DFT results

At the DFT-r2SCAN level, the N_O-Sr_Hf associate in ordered Hf₀.₅Zr₀.₅O₂ [Pc] (an ordered alloy, in its lowest form at each charge) (remark: not checked against measurements) shows a (+/0) defect level above the top of the valence band of 1.27 eV, a pressure coefficient of the (+1/0) transition level relative to the valence band maximum of 10 meV/GPa and a pressure coefficient of the depth of the (+1/0) charge transition level below the conduction band edge of 3 meV/GPa.

At the ωB97X-D3(BJ) level, the reactant complex of the gas-phase ligand exchange Zr(CH3)2Cl2 + Al(CH3)3 → Zr(CH3)3Cl + Al(CH3)2Cl (singlet) shows a Zr–Cl distance (bond broken in the reaction) of 2.37 Å, a bond order (Mayer) of the Zr–Cl bond broken on going from reactants to products of 1.11, an Al–C distance (bond broken in the reaction) of 2.09 Å, a bond order (Mayer) of the Al–C bond broken on going from reactants to products of 0.67, a separation of the zirconium and carbon atoms between which the reaction forms a bond of 2.43 Å and a Zr–C Mayer BO (bond made in the reaction) of 0.52.

At the DFT-r2SCAN level, an Au atom occupying a Ce lattice site in ceria (cerium dioxide) [Fm-3m, No. 225] (remark: the spin is unsure; a lower state may be missing) shows a no. of unpaired electrons for defect charge -2 of 1, a no. of unpaired electrons for defect charge -3 of 0.0 and a μ_Au in the PAW sphere at defect charge state q = -2 of 0.12 μB.

According to transition-state theory on RPBE//r²SCAN+rVV10, the reaction TiCl4 → TiCl3* + Cl* (dissociative adsorption) on bare monoclinic WO₃(001) (1.08 nm² cell) (remark: r2SCAN+rVV10 missed its lab check on barriers) has a log10 r (r in s⁻¹ per free site), from the gas phase at 1 Torr and 200 °C of -10.9, a log10 r (r in s⁻¹ per free site), from the gas phase at 1 Torr and 300 °C of -8.9 and a log10 r (r in s⁻¹ per free site), from the gas phase at 1 Torr and 400 °C of -7.5.

At the DFT-r2SCAN level, an O atom (bonded to 2 In, 1 Ga and 1 Zn; 3.63 Å from the defect) at interstitial H (charge -1; as a hydroxyl; nearest metals Zn at 2.4 Å, In at 2.5 Å, Zn at 2.6 Å, Zn at 3.0 Å and In at 3.0 Å) in amorphous InGaZnO_x (In/Ga/Zn molar ratio 2/1/2) (remark: such values missed their lab check; a learned potential made the glass; it may ionize in a larger cell; metals trap two of the electrons, and in HSE06 such forms are almost never as stable as charge +1; includes a lasting rearrangement of the glass) shows a ¹⁷O quadrupolar coupling constant C_Q of 2.57 MHz and a quadrupole asymmetry parameter η of 0.58.

According to r²SCAN on HSE06 geometries, N on C's site next to S on C's site in C [Fd-3m] (charge +2, spin 1/2, about C3v symmetry, nucleus: C with 1 N at 1.49 Å and 3 C at 1.52 to 1.56 Å, 1.49 Å from the atom with the most spin, mean of 3 alike) (remark: in a test radical the isotropic part was over 25% off the all-electron value) has an isotropic ¹³C hyperfine coupling constant of -7.19 MHz and an anisotropic ¹³C HFC A_aniso (A∥ = A_iso + 2A_aniso) of 1.02 MHz.

At the DFT-PBEsol level, monoclinic P21/c HfO₂ co-doped with Sc (6.25%) and W (3.12%) on the cation sublattice (stress-free, one quasi-random Hf29Sc2WO64 cell) (remark: not checked against measurements) shows an energy relative to the polar orthorhombic Pca2_1 phase of -59.8 meV per formula unit.

At the r²SCAN with semicore states level, an In atom (bonded to 6 O at 2.08 to 2.33 Å) in amorphous In-Ga oxide (In:Ga = 1:2) (defect-free, quenched sample 3) (remark: such values missed their lab check, which had only other elements; a learned potential made the glass; the sign means little, as η is near 1) shows a C_Q(¹¹⁵In) of 262 MHz.

According to r²SCAN on HSE06 geometries, the Ge_Ga-Fᵢ associate in wurtzite gallium nitride (charge +1, spin 1/2, about C1 symmetry, nucleus: Ge with 4 N at 1.89 to 1.91 Å, part of the defect, 4.11 Å from the atom with the most spin) (remark: this charge is never the stable one; the isotropic part lacks core polarization) has a ⁷³Ge Fermi contact hyperfine interaction of 0.18 MHz and an anisotropic ⁷³Ge hyperfine coupling constant b (A∥ = a + 2b) of -0.06 MHz.

At the r²SCAN on HSE06 geometries level, Nb on Hf's site next to interstitial N in monoclinic HfO2 [P21/c] (charge +1, spin 1/2, about C1 symmetry) (remark: this charge is never the stable one) shows a total spin population on the Hf atoms of 0.02 electrons, a total spin population on the N atoms of 0.54 electrons, a total spin population on the Nb atoms of -0.02 electrons and a total spin population on the O atoms of 0.47 electrons.

At the DFT-r2SCAN level, an Au_Al center in Ta₂AlC [P6₃/mmc] (remark: not checked against measurements) shows an Au impurity formation energy, referenced to bulk Au and bulk Al of 0.50 eV.

At the r²SCAN with half a core hole level, an O atom (neighbours Ga at 1.84 Å (which has 4 O), Zn at 2.02 Å (4 O), In at 2.03 Å (4 O); 3.01 Å from the defect) at an O vacancy (charge 0; the missing O was bonded to 1 In and 2 Zn; nearest metals Zn at 1.7 Å, Zn at 1.7 Å, In at 2.5 Å, Ga at 3.6 Å and Zn at 3.6 Å) in a-InGaZnO₄ cooled at a rate of 270 × 10¹² K/s (1 eV broadening, energy scale calibrated to ZnO's measured peak) (remark: such values missed their lab check; a learned potential made the glass) shows a position of the 5th of 5 absorption peaks at the O K edge of 545.2 eV.